We ran PET-MAD-S 1.6+D3(BJ) (machine-learned potential) on Ga₂BAs₃ in I4̄m2 (+3% biaxial strain in (001), no Poisson relaxation) and found that its E(ε) − E(0) is 19.47 meV/atom and its average in-plane stress (σxx + σyy)/2 (tensile > 0) is 5.082 GPa.